{"formula": "Nb2PdSi2 (100) surface", "sg": "P4/mbm, #127", "case": "15.9 Å thick film", "xc": "vdW-DF2", "theoretical bandgap energy [eV]": 0.0}
{"formula": "Ti6Ni2N", "sg": "C2/m", "case": "(110) surface, 11.4 Å film", "xc": "HISS", "DOS within ~0.2 eV of EF [states/eV per atom]": 0.430}
{"formula": "stannite Cu2HgSiTe4", "sg": "I-42m", "case": "Mn substituting for Si, 1 in 4", "xc": "r2SCAN+rVV10", "remark": "doubtful: the moment doesn't fit the electron count, so bands are partly filled on this k-mesh", "total magnetization of the cell [Bohr magnetons]": 3.222, "maximum spin magnetic moment on a single atom [Bohr magnetons]": 4.177}
{"formula": "Zr5RuCo4 (110) surface", "sg": "P4/mmm, #123", "case": "6.7 Å thick film", "xc": "PBEsol", "DOS within ~0.2 eV of EF [states/eV per atom]": 0.770, "spin polarization P close to the Fermi level [%]": 0.70, "maximum spin magnetic moment on a single atom [Bohr magnetons]": 0.389}
{"formula": "In2AlN2As", "sg": "Imm2", "case": "(100) surface, 5.5 Å film", "xc": "r²SCAN", "IP [eV]": 5.3}
{"formula": "Ta8Ni3Pt", "sg": "P422, #89", "xc": "PBEsol", "K0 [GPa]": 239}
{"formula": "ZrTa7C4", "sg": "P3m1, #156", "xc": "MACE-MPA-0 (machine-learned potential)", "polycrystalline transverse sound velocity [km s⁻¹]": 2.747, "elastic-constant Debye temperature TD [K]": 379.2}
{"formula": "SrMg2PtGe", "sg": "I4mm", "case": "(100) surface, 4.4 Å film", "xc": "r²SCAN", "work function Φ [eV]": 2.6}
{"formula": "FeCo4Pt5", "sg": "Pmmm, #47", "xc": "MACE-MPA-0 (machine-learned potential)", "isotropic shear modulus μ (Hill approximation) [GPa]": 105.8, "E_VRH [GPa]": 274.9, "Hill-averaged Poisson ratio": 0.300, "polycrystalline longitudinal sound velocity [km s⁻¹]": 4.898, "polycrystalline transverse sound velocity [km s⁻¹]": 2.619, "elastic-constant Debye temperature TD [K]": 364.5}
{"formula": "Cd2HgTe3 (100) surface", "sg": "Pmn21, #31", "case": "4.6 Å thick film", "xc": "SevenNet-l3i5 (machine-learned potential)", "surface energy σ [J/m2]": 0.1}
{"formula": "Ca2W2N5", "sg": "C2/m, #12", "xc": "r²SCAN", "volume per atom [Å³ per atom]": 15}
{"formula": "ordered Zn0.5Hg0.5Se0.25Te0.75", "sg": "Cm, #8", "xc": "PBEsol", "volume per atom [Å³ per atom]": 30}
{"formula": "TaTe3", "sg": "P21/m, #11", "xc": "r2SCAN+D3(BJ)", "theoretical E_gap (HOMO-LUMO) [eV]": 0.000}
{"formula": "YFe2BSi", "sg": "I4mm, #107", "case": "neutral boron monovacancy, 25 atoms/cell", "xc": "r2SCAN+rVV10", "DOS within ~0.4 eV of EF [states/eV per atom]": 0.548, "spin polarization P close to the Fermi level [%]": -2.21, "total magnetization of the cell [Bohr magnetons]": 21.84, "maximum spin magnetic moment on a single atom [Bohr magnetons]": 2.458}
{"formula": "SnGe2STe2", "sg": "Pm, #6", "xc": "HSE06", "theoretical largest eigenvalue gap in the neighborhood of the Fermi level [eV]": 1.141, "theoretical E_gap (HOMO-LUMO) [eV]": 1.141}
{"formula": "MgZr2Pt2", "sg": "P4/mbm, #127", "case": "neutral platinum monovacancy, 30 atoms/cell", "xc": "r²SCAN", "mean outward displacement of first-shell atoms from the defect site [Å]": -0.048, "max. displacement of host atoms [Å]": 0.156}
{"formula": "Ca4Cu", "sg": "P-421c, #114", "xc": "SevenNet-l3i5 (machine-learned potential)", "isotropic shear modulus μ (Hill approximation) [GPa]": 8.48, "E_VRH [GPa]": 22.39, "stiffness matrix element C11 [GPa]": 37.05, "stiffness matrix element C12 [GPa]": 12.96, "stiffness matrix element C13 [GPa]": 12.35, "stiffness matrix element C33 [GPa]": 38.19}
{"formula": "Ta4W3", "sg": "R-3m, #166", "case": "hafnium substitutional on tantalum (next to 4 Ta and 4 W), 1 in every 16 substituted", "xc": "r²SCAN", "DOS within ~0.4 eV of EF [states/eV per atom]": 0.829}
{"formula": "Zr2Ni2P3", "sg": "P-1, #2", "case": "iron substitutional on nickel (site 1 of 2), 1 in every 8 substituted", "xc": "BEEF-vdW", "DOS within ~0.4 eV of EF [states/eV per atom]": 0.502}
{"formula": "KHgTlTe (110) surface", "sg": "F-43m, #216", "case": "8.5 Å thick film", "xc": "TASK", "remark": "doubtful: the cells may differ in a second way, such as a distortion that only some of them made, so their differences needn't come from the stated change", "theoretical minimum direct band gap [eV]": 1.822}
{"formula": "ordered GaP0.5As0.25Sb0.25", "sg": "P-4m2, #115", "case": "neutral antisite arsenic on the gallium sublattice (next to 2 P and 2 Sb), 32 atoms/cell", "xc": "r²SCAN", "mean outward displacement of first-shell atoms from the defect site [Å]": 0.121, "max. displacement of host atoms [Å]": 0.175}
{"formula": "Sc2In3GaN6", "sg": "Cm, #8", "case": "oxygen substitutional on nitrogen (site 6 of 6), 1 in every 24 substituted", "xc": "HSE06", "theoretical largest eigenvalue gap in the neighborhood of the Fermi level [eV]": 1.998, "theoretical E_gap (HOMO-LUMO) [eV]": 0.000}
{"formula": "CoPtNiSi6", "sg": "P3m1, #156", "case": "neutral nickel monovacancy, 36-atom cell, μi = μi(pure element)", "xc": "MS-PBEl", "defect formation energy [eV]": 2.8}
{"formula": "ZrPdIn2", "sg": "Cmcm", "case": "(001) surface, 13.9 Å film", "xc": "HSE06", "theoretical bandgap energy [eV]": 0.0}